Simulation summary

With r²SCAN, we obtain for Al4SbN3 (Cm, monoclinic) (remark: doubtful: the cell and its end members may not have kept one structure) an E_mix (ref. AlN and AlSb, both P63mc) of 521.2 meV atom⁻¹.